trigonal Al3VC2P2 (space group P-3m1) by HSE => density of states within about 0.4 eV of the Fermi level 0.268 states/eV per atom